{"compound": "zircon-type HfSiO₄", "system": "point defect Ge_Hf, spin magnetic moments of 1 and 0 μB in charge states -1 and -2, respectively", "method": "DD-r2SCAN", "remark": "one charge is never the lowest (negative U); such values missed their lab check", "emission width at 0 K (electron capture at charge -1) [eV]": 0.64, "emission width at 0 K (hole capture at charge -2) [eV]": 0.52}
{"compound": "ordered Hf₀.₅Zr₀.₅O₂", "space_group": "Pc", "system": "point defect Fe_Hf, spin magnetic moments of 5 and 4 μB in charge states -1 and -2, respectively", "method": "HISS", "remark": "the host also self-traps holes; such values missed their lab check", "emission width at 0 K (hole capture at charge -2) [eV]": 0.57}
{"compound": "4H-SiC", "space_group": "P6₃mc", "system": "nearest-neighbor V_Si–Hᵢ pair, Si_h site, net magnetic moment 1 μB when the charge is 0 and 2 μB when it is -1", "method": "HSE06", "remark": "may be a broken-symmetry spin state; the spin is unsure; such values missed their lab check", "emission width at 0 K (electron capture at charge 0) [eV]": 0.34, "emission width at 0 K (hole capture at charge -1) [eV]": 0.34}
{"compound": "GaN", "system": "nearest-neighbor Cd_Ga–V_Ga pair, total spin moment of 0 μB in the 0 charge state and 1 μB in the -1 charge state, with a metastable structure in the -1 charge state", "method": "HISS", "remark": "the same atoms are lower as another defect; a lower electronic state was found; such values missed their lab check", "emission width at 0 K (electron capture at charge 0) [eV]": 0.48, "emission width at 0 K (hole capture at charge -1) [eV]": 0.48}
{"compound": "rutile SnO2", "space_group": "P42/mnm", "system": "Os on Sn's site, net spin 0 μB at charge +2 and 1 μB at charge +1, in a metastable form at charge +1", "method": "DD-r2SCAN", "remark": "a lower electronic state was found; such values missed their lab check", "emission width at 0 K (electron capture at charge +2) [eV]": 0.51}
{"compound": "AlN", "system": "point defect Mo_Al, spin magnetic moments of 2 and 1 μB in charge states +1 and 0, respectively", "method": "r2SCAN", "remark": "the spin is unsure; such values missed their lab check", "emission width at 0 K (electron capture at charge +1) [eV]": 0.46, "emission width at 0 K (hole capture at charge 0) [eV]": 0.47}
{"compound": "cubic BN", "space_group": "F4̄3m", "system": "point defect N_B, total spin moment of 1 μB in the -1 charge state and 0 μB in the -2 charge state, with a metastable structure in the -1 charge state", "method": "DD-r2SCAN", "remark": "such values missed their lab check", "emission width at 0 K (hole capture at charge -2) [eV]": 0.59}
{"compound": "GaAs", "system": "nearest-neighbor C_As–V_Ga pair, total spin moment of 0 μB in the 0 charge state and 1 μB in the -1 charge state, with a metastable structure in the -1 charge state", "method": "DD-r2SCAN", "remark": "the same atoms are lower as another defect; the pair isn't bound at some charges; such values missed their lab check", "emission width at 0 K (hole capture at charge -1) [eV]": 0.13}
{"compound": "β-Si3N4", "space_group": "P63/m", "system": "P on Si's site next to P on Si's site, net spin 0 μB at charge +2 and 1 μB at charge +1", "method": "HSE06", "remark": "one charge is never the lowest (negative U); the pair isn't bound at some charges; such values missed their lab check", "emission width at 0 K (electron capture at charge +2) [eV]": 0.43, "emission width at 0 K (hole capture at charge +1) [eV]": 0.77}
{"compound": "monoclinic ZrO₂", "space_group": "P2₁/c", "system": "point defect Ni_Zr, spin magnetic moments of 1 and 2 μB in charge states -1 and -2, respectively", "method": "HISS", "remark": "such values missed their lab check", "emission width at 0 K (electron capture at charge -1) [eV]": 0.67}
{"compound": "tetragonal TiSrO₃", "space_group": "I4/mcm", "system": "point defect Au_Ti, spin magnetic moments of 1 and 0 μB in charge states 0 and -1, respectively", "method": "HISS", "remark": "one charge is never the lowest (negative U); depends on the cell's size; may include a distortion of the host itself; such values missed their lab check", "emission width at 0 K (hole capture at charge -1) [eV]": 0.51}
{"compound": "beta-Ga2O3", "space_group": "C2/m", "system": "Mo on Ga's site, on the Ga site with 6 O neighbours at a mean 2.00 Å, net spin 0 μB at charge +3 and 1 μB at charge +2, in a metastable form at charge +3", "method": "r2SCAN", "remark": "such values missed their lab check", "emission width at 0 K (electron capture at charge +3) [eV]": 0.52}
{"compound": "monoclinic HfO₂", "system": "nearest-neighbor V_O–V_O pair, 3-fold Hf-coordinated O site (mean distance 2.08 Å) and 3-fold Hf-coordinated O site (mean distance 2.08 Å), total magnetic moment 1 μB for q = +3 and 0 μB for q = +2", "method": "HSE06", "remark": "the pair isn't bound at some charges; the host also self-traps holes; such values missed their lab check", "emission width at 0 K (hole capture at charge +2) [eV]": 0.43}
{"compound": "InGaZnO4", "space_group": "P2/m", "system": "N on O's site next to a vacancy of Zn, with its cations ordered, on the O site with 2 Ga + 2 Zn neighbours at a mean 1.99 Å, net spin 2 μB at charge +1 and 1 μB at charge 0", "method": "HISS", "remark": "one charge is never the lowest (negative U); such values missed their lab check", "emission width at 0 K (hole capture at charge 0) [eV]": 0.57}
{"compound": "Si", "system": "nearest-neighbor Se_Si–Niᵢ pair, spin magnetic moments of 0 and 1 μB in charge states +2 and +1, respectively", "method": "HSE06", "remark": "such values missed their lab check", "emission width at 0 K (electron capture at charge +2) [eV]": 0.07, "emission width at 0 K (hole capture at charge +1) [eV]": 0.07}
{"compound": "CuAu-type In₀.₅Ga₀.₅As", "system": "point defect Sb_Ga, spin magnetic moments of 0 and 1 μB in charge states +2 and +1, respectively", "method": "HISS", "remark": "such values missed their lab check", "emission width at 0 K (hole capture at charge +1) [eV]": 0.15}
{"compound": "α-Al₂O₃", "space_group": "R3̄c", "system": "nearest-neighbor V_O–V_O pair, spin magnetic moments of 0 and 1 μB in charge states 0 and -1, respectively", "method": "HISS", "remark": "such values missed their lab check", "emission width at 0 K (hole capture at charge -1) [eV]": 0.65}
{"compound": "Ge", "system": "nearest-neighbor B_Ge–N_Ge pair, spin magnetic moments of 2 and 1 μB in charge states -2 and -3, respectively", "method": "HISS", "remark": "one charge is never the lowest (negative U); the spin is unsure; it has rearranged away from the named sites; the pair isn't bound at some charges; such values missed their lab check", "emission width at 0 K (hole capture at charge -3) [eV]": 0.15}
{"compound": "InP", "system": "point defect Bi_In, spin magnetic moments of 1 and 0 μB in charge states +1 and 0, respectively", "method": "r2SCAN", "remark": "such values missed their lab check", "emission width at 0 K (electron capture at charge +1) [eV]": 0.14, "emission width at 0 K (hole capture at charge 0) [eV]": 0.14}
{"compound": "MgO", "system": "point defect Tc_Mg, spin magnetic moments of 3 and 2 μB in charge states +2 and +1, respectively", "method": "HISS", "remark": "such values missed their lab check", "emission width at 0 K (hole capture at charge +1) [eV]": 0.75}
{"compound": "bixbyite In₂O₃", "system": "point defect N_O, spin magnetic moments of 1 and 0 μB in charge states 0 and -1, respectively", "method": "DD-r2SCAN", "remark": "the host also self-traps holes; such values missed their lab check", "emission width at 0 K (hole capture at charge -1) [eV]": 0.45}
{"compound": "cubic C", "space_group": "Fd3̄m", "system": "nearest-neighbor Be_C–V_C pair, spin magnetic moments of 2 and 1 μB in charge states -2 and -3, respectively", "method": "r2SCAN", "remark": "an unsure charge correction; such values missed their lab check", "emission width at 0 K (hole capture at charge -3) [eV]": 0.17}
{"compound": "sphalerite (ZnS)", "system": "point defect Pb_Zn, spin magnetic moments of 0 and 1 μB in charge states +2 and +1, respectively", "method": "HISS", "remark": "such values missed their lab check", "emission width at 0 K (electron capture at charge +2) [eV]": 0.38}
{"compound": "Si2N2O", "space_group": "Cmc21", "system": "Cr on Si's site, net spin 3 μB at charge -1 and 4 μB at charge -2", "method": "HISS", "remark": "such values missed their lab check", "emission width at 0 K (electron capture at charge -1) [eV]": 0.62, "emission width at 0 K (hole capture at charge -2) [eV]": 0.64}